DFT results

At the r²SCAN level, the (001) surface of perovskite LuGaO3 in Pnma shows a surface formation energy of 1.6 J/m². At the r²SCAN level, the (0 1 1) Al2 O11 Te4 surface in P1 (remark: may be polar) shows a surface formation energy of 0.4 J/m². At the r²SCAN level, the (0 0 1) Cu1 Ge12 P3 Si16 surface in P1 (remark: may be polar) shows a surface formation energy of 1.1 J/m². At the r2SCAN+rVV10 level, the (1 0 1) Cu1 In1 Se4 Sn1 surface in I$\bar{4}$ (remark: may be polar) shows a surface formation energy of 0.6 J/m². At the r2SCAN+rVV10 level, the (11$\bar{2}$0) Ca3 O6 U1 surface in R$\bar{3}$ (another cut of the same face) shows a surface formation energy of 1.2 J/m². At the r2SCAN+rVV10 level, the (1 1 1) Au1 Ca1 surface in Cmcm shows a surface formation energy of 0.8 J/m². According to r²SCAN, the (2 1 0) Pd1 Sb1 Zr1 surface in Pnma has a surface formation energy of 1.0 J/m². According to r2SCAN+rVV10, the (11$\bar{2}$0) Au8 Bi3 Sr1 surface in R3m has a surface formation energy of 0.9 J/m². According to r²SCAN, the (01-15) surface of Ti2VMo2 in R-3m has a surface formation energy of 2.4 J/m². According to r²SCAN, the (1 1 1) Ni3 Pd4 surface in C2/m has a surface formation energy of 1.8 J/m². At the r²SCAN level, the (1 3 $\bar{1}$) monoclinic Cu$_{2}$GeS$_{3}$ surface (remark: may be polar) shows a surface formation energy of 0.5 J/m². At the r²SCAN level, the (001) surface of GeAs4O12 in Pbcn shows a surface formation energy of 0.6 J/m². At the r²SCAN level, the (112) surface of Mo5B3 in I4/mcm shows a surface formation energy of 3.0 J/m². At the r2SCAN+rVV10 level, the (1 1 4) Ca2 La1 Zn1 surface in I4/mmm (remark: perhaps lowered by a distortion) shows a surface formation energy of 0.8 J/m². According to r²SCAN, the (10$\bar{1}$7) Al4 Co5 Fe1 surface in R$\bar{3}$m has a surface formation energy of 2.5 J/m². At the r²SCAN level, the (1 1 0) Fe1 O6 Sb2 surface in P4$_{2}$/mnm shows a surface formation energy of 0.8 J/m². According to r²SCAN, the (100) surface of CaSnSiO5 in C2/c has a surface formation energy of 0.8 J/m². At the r2SCAN+rVV10 level, the (101) surface of Ag3AsSe4 in Pmn21 shows a surface formation energy of 0.4 J/m². According to r²SCAN, the (0 1 1) Ir2 Sc7 Te2 surface in Imm2 has a surface formation energy of 0.8 J/m². According to r²SCAN, the (1 0 1) Ba2 O9 Ta5 surface in P4/mmm has a surface formation energy of 1.6 J/m². According to r²SCAN, the (0 0 1) O12 Ra4 Ti1 Zr3 surface in P4/mmm has a surface formation energy of 1.0 J/m². According to r²SCAN, the (110) surface of Tb in Im-3m (remark: perhaps lowered by a distortion) has a surface formation energy of 1.0 J/m². According to LDA, the (0 0 1) Cr3 Mo1 surface in Cmcm (spin-restricted) has a surface formation energy of 3.4 J/m². According to r²SCAN, the (1 0 0) Hg1 Ni2 Tb6 surface in Immm (spin-restricted) has a surface formation energy of 1.1 J/m².